DFT results

Compound & Space group & Method & Result & experiment \\
\hline
Np3Si5 & P-62m & r²SCAN & volumetric mass density 8.84 g/cm3; energy relative to the most stable decomposition products 12 meV/atom; cohesion energy 5.10 eV/atom; Fermi-level density of states 0.46 per eV per atom & - \\
Lu$_3$SbO$_7$ & Cmcm & r²SCAN & volumetric mass density 9.08 g/cm3; energy relative to the most stable decomposition products -27 meV/atom; cohesion energy 6.42 eV/atom & - \\
silicon monoselenide (SiSe) & Cmc2$_1$ & r²SCAN & volumetric mass density 3.47 g/cm3; energy relative to the most stable decomposition products 54 meV/atom; cohesion energy 3.94 eV/atom & - \\
Zr$_3$Ca$_5$F$_{22}$ & P2$_1$2$_1$2 & r²SCAN & volumetric mass density 4.06 g/cm3; energy relative to the most stable decomposition products -9 meV/atom; cohesion energy 5.74 eV/atom & - \\
Ag$_3$AsSe$_3$ & R3c & r2SCAN+rVV10 & volumetric mass density 6.55 g/cm3; energy relative to the most stable decomposition products 20 meV/atom; cohesion energy 3.06 eV/atom & - \\
WAl$_{24}$B$_7$N$_{32}$ & P1 & r²SCAN & volumetric mass density 3.62 g/cm3; energy relative to the most stable decomposition products 254 meV/atom; cohesion energy 5.83 eV/atom & - \\
Sn$_2$Rh$_3$Fe$_3$ & Pmmm & r²SCAN & volumetric mass density 9.99 g/cm3; energy relative to the most stable decomposition products 138 meV/atom; cohesion energy 4.79 eV/atom; Fermi-level density of states 0.62 per eV per atom & - \\
Ti$_2$ScN$_2$ & R-3m & r2SCAN+rVV10 & volumetric mass density 4.71 g/cm3; cohesion energy 6.49 eV/atom; Fermi-level density of states 0.558 per eV per atom & - \\
KGe$_2$N$_3$ & Cmc2$_1$ & r²SCAN & volumetric mass density 4.80 g/cm3; energy relative to the most stable decomposition products -69 meV/atom; cohesion energy 4.09 eV/atom & - \\
β-PtO2 & Pnnm & r²SCAN & volumetric mass density 11.72 g/cm3; energy relative to the most stable decomposition products -171 meV/atom; cohesion energy 4.38 eV/atom & PtO2 (P-3m1): density 10.2 g/cm³ \\
Zr$_2$MgN & R-3m & GGA-PBEsol & volumetric mass density 5.20 g/cm3; energy relative to the most stable decomposition products 62 meV/atom; Fermi-level density of states 0.89 per eV per atom & - \\
Tl$_2$F$_5$ & C2/c & r²SCAN & volumetric mass density 8.60 g/cm3; energy relative to the most stable decomposition products 69 meV/atom; cohesion energy 3.18 eV/atom; Fermi-level density of states 0.17 per eV per atom & - \\
Hf$_3$Sr$_{24}$GeO$_{32}$ & Pm-3m & r²SCAN & volumetric mass density 5.19 g/cm3; energy relative to the most stable decomposition products 53 meV/atom; cohesion energy 5.68 eV/atom & - \\
Ni$_3$Ge & P6$_3$/mmc & r²SCAN & volumetric mass density 9.36 g/cm3; energy relative to the most stable decomposition products 34 meV/atom; cohesion energy 4.67 eV/atom; Fermi-level density of states 0.52 per eV per atom & - \\
Ga$_8$In$_7$MoSb$_{16}$ & I-42m & r2SCAN+rVV10 & volumetric mass density 5.67 g/cm3; energy relative to the most stable decomposition products 93 meV/atom; cohesion energy 3.02 eV/atom & - \\
Ga$_4$Mg$_8$Sr & I4/mmm & BEEF-vdW & volumetric mass density 3.21 g/cm3; energy relative to the most stable decomposition products 29 meV/atom; Fermi-level density of states 0.39 per eV per atom & - \\
W$_2$InCuO$_8$ & C2/c & r²SCAN & volumetric mass density 8.06 g/cm3; energy relative to the most stable decomposition products -8 meV/atom; cohesion energy 5.75 eV/atom & - \\
WB$_{26}$N$_{27}$ & Cm & r²SCAN & volumetric mass density 2.76 g/cm3; energy relative to the most stable decomposition products 105 meV/atom; cohesion energy 6.76 eV/atom & - \\
Ti$_7$GaLa$_{24}$O$_{48}$ & Cm & HSE06 & volumetric mass density 5.84 g/cm3; energy relative to the most stable decomposition products 92 meV/atom & - \\
Pt$_5$MgSc$_4$ & P4/mmm & r²SCAN & volumetric mass density 11.32 g/cm3; energy relative to the most stable decomposition products 10 meV/atom; cohesion energy 5.86 eV/atom; Fermi-level density of states 0.46 per eV per atom & - \\
Bi$_4$CaO$_8$ & P-1 & r²SCAN & volumetric mass density 7.50 g/cm3; energy relative to the most stable decomposition products 115 meV/atom; cohesion energy 4.02 eV/atom & - \\
Ba2FeZr3F20 & P1 & r²SCAN & volumetric mass density 3.89 g/cm3; energy relative to the most stable decomposition products 42 meV/atom; cohesion energy 5.41 eV/atom & - \\
In$_2$Pt$_2$Ba & I4/mmm & r2SCAN+rVV10 & volumetric mass density 10.53 g/cm3; energy relative to the most stable decomposition products 12 meV/atom; cohesion energy 4.72 eV/atom; Fermi-level density of states 0.56 per eV per atom & - \\
YbAlO3 & Pnma & r²SCAN & volumetric mass density 8.27 g/cm3; energy relative to the most stable decomposition products 23 meV/atom; cohesion energy 6.23 eV/atom & - \\